First-principles data

Formula	Symmetry	System	Method	Remark	Result
MoC	P-6m2	Mn migration by the vacancy mechanism, on Mo's site, paired with a vacancy of Mo, rich limits set by the pure elements or spontaneous vacancies, ignoring other compounds	optB86b-vdW on r2SCAN geometries	the same calculation in r2SCAN missed its lab check; diffusion in real samples may be far faster	diffusion activation energy at the equilibrium vacancy concentration under Mo-rich conditions 9.16 eV; diffusion activation energy at the equilibrium vacancy concentration under C-rich conditions 8.71 eV
Ti3SiC2 (titanium carbosilicide)	P63/mmc	vacancy-mediated Mg diffusion, occupying the Si lattice site, associated with a missing Si atom	PBEsol on r2SCAN geometries	the same calculation in r2SCAN missed its lab check; diffusion in real samples may be far faster	activation energy of diffusion with equilibrium vacancies, referenced to bulk Si 3.61 eV
intermetallic ScAl	Pm-3m	vacancy-mediated Bi diffusion, at an Al lattice site with a paired Al vacancy, rich limits bounded by the pure elements or by spontaneously forming vacancies, no competing compounds included	PBEsol on r2SCAN geometries	the same calculation in r2SCAN missed its lab check; the whole cell distorts, so it may depend on the cell's size; an upper bound; diffusion in real samples may be far faster	diffusion activation energy at the equilibrium vacancy concentration under Sc-rich conditions 2.77 eV; diffusion activation energy at the equilibrium vacancy concentration under Al-rich conditions 3.70 eV
Ti2N	P42/mnm	Cr migration by the vacancy mechanism, on Ti's site, paired with a vacancy of Ti, rich limits set by the pure elements or spontaneous vacancies, ignoring other compounds	PBEsol on r2SCAN geometries	the same calculation in r2SCAN missed its lab check; diffusion in real samples may be far faster	diffusion activation energy at the equilibrium vacancy concentration under Ti-rich conditions 6.65 eV; diffusion activation energy at the equilibrium vacancy concentration under N-rich conditions 4.44 eV
intermetallic Mo3Al	Pm-3n	vacancy-mediated Pt diffusion, at a Mo lattice site with a paired Mo vacancy, rich limits bounded by the pure elements or by spontaneously forming vacancies, no competing compounds included	RPBE on r2SCAN geometries	the same calculation in r2SCAN missed its lab check; an upper bound; diffusion in real samples may be far faster	diffusion activation energy at the equilibrium vacancy concentration under Mo-rich conditions 5.32 eV; diffusion activation energy at the equilibrium vacancy concentration under Al-rich conditions 5.01 eV
ZrSi2 (zirconium disilicide)	Cmcm	vacancy-mediated Al diffusion, substitutional on the Si site, bound to V_Si, lattice parameters c < a < b, chemical-potential bounds set by elemental phases or spontaneous vacancies, no competing compounds	r²SCAN	this method missed its lab check; diffusion in real samples may be far faster	diffusion activation energy at the equilibrium vacancy concentration under Zr-rich conditions 1.43 eV; diffusion activation energy at the equilibrium vacancy concentration under Si-rich conditions 2.22 eV
TaC (tantalum(IV) carbide)	Fm-3m	vacancy-mediated Sn diffusion, at a C lattice site with a paired C vacancy, rich limits bounded by the pure elements or by spontaneously forming vacancies, no competing compounds included	RPBE on r2SCAN geometries	the same calculation in r2SCAN missed its lab check; diffusion in real samples may be far faster	diffusion activation energy at the equilibrium vacancy concentration under Ta-rich conditions 2.84 eV; diffusion activation energy at the equilibrium vacancy concentration under C-rich conditions 3.25 eV
titanium aluminum carbide Ti2AlC	P63/mmc	vacancy-mediated Pt diffusion, occupying the Al lattice site, associated with a missing Al atom	optB86b-vdW on r2SCAN geometries	the same calculation in r2SCAN missed its lab check; diffusion in real samples may be far faster	activation energy of diffusion with equilibrium vacancies, referenced to bulk Al 3.66 eV
Zr (zirconium)	P63/mmc	vacancy-mediated Zn diffusion, occupying the Zr lattice site, associated with a missing Zr atom	RPBE on r2SCAN geometries	the same calculation in r2SCAN missed its lab check on differences between solutes	activation energy of diffusion with equilibrium vacancies 2.78 eV; extrinsic diffusion activation energy (fixed vacancy concentration) 0.73 eV
Al3Sc (scandium trialuminide)	Pm-3m	vacancy-mediated Be diffusion, at an Al lattice site with a paired Al vacancy, rich limits bounded by the pure elements or by spontaneously forming vacancies, no competing compounds included	optB86b-vdW on r2SCAN geometries	the same calculation in r2SCAN missed its lab check; diffusion in real samples may be far faster	diffusion activation energy at the equilibrium vacancy concentration under Al-rich conditions 2.51 eV; diffusion activation energy at the equilibrium vacancy concentration under Sc-rich conditions 1.87 eV
NiSi (nickel monosilicide)	Pnma	vacancy-mediated Ir diffusion, substitutional on the Ni site, paired with a Ni vacancy, b < a < c setting, chemical potentials limited by the elemental phases or spontaneous vacancy formation, competing compounds neglected	r²SCAN	this method missed its lab check; diffusion in real samples may be far faster	diffusion activation energy at the equilibrium vacancy concentration under Ni-rich conditions 4.99 eV; diffusion activation energy at the equilibrium vacancy concentration under Si-rich conditions 4.04 eV
NiAl	Pm-3m	K migration by the vacancy mechanism, on Ni's site, paired with a vacancy of Ni, rich limits set by the pure elements or spontaneous vacancies, ignoring other compounds	r²SCAN	this method missed its lab check; may not be converged with the cell's size; an upper bound; diffusion in real samples may be far faster	diffusion activation energy at the equilibrium vacancy concentration under Ni-rich conditions 3.65 eV; diffusion activation energy at the equilibrium vacancy concentration under Al-rich conditions 2.59 eV
NbAl3 (niobium trialuminide)	I4/mmm	vacancy-mediated Ir diffusion, at an Al lattice site with a paired Al vacancy, rich limits bounded by the pure elements or by spontaneously forming vacancies, no competing compounds included	RPBE on r2SCAN geometries	the same calculation in r2SCAN missed its lab check; diffusion in real samples may be far faster	diffusion activation energy at the equilibrium vacancy concentration under Nb-rich conditions 3.44 eV; diffusion activation energy at the equilibrium vacancy concentration under Al-rich conditions 4.00 eV
Ru (elemental ruthenium)	P63/mmc	vacancy-mediated Sc diffusion, occupying the Ru lattice site, associated with a missing Ru atom	r²SCAN	this method missed its lab check on differences between solutes	activation energy of diffusion with equilibrium vacancies 4.70 eV; extrinsic diffusion activation energy (fixed vacancy concentration) 1.88 eV
W (wolfram)	Im-3m	vacancy-mediated Be diffusion, occupying the W lattice site, associated with a missing W atom	r²SCAN	this method missed its lab check on differences between solutes	activation energy of diffusion with equilibrium vacancies 5.41 eV; extrinsic diffusion activation energy (fixed vacancy concentration) 1.80 eV
WC (tungsten monocarbide)	P-6m2	vacancy-mediated Ga diffusion, at a C lattice site with a paired C vacancy, rich limits bounded by the pure elements or by spontaneously forming vacancies, no competing compounds included	RPBE on r2SCAN geometries	the same calculation in r2SCAN missed its lab check; diffusion in real samples may be far faster	diffusion activation energy at the equilibrium vacancy concentration under W-rich conditions 4.75 eV; diffusion activation energy at the equilibrium vacancy concentration under C-rich conditions 5.16 eV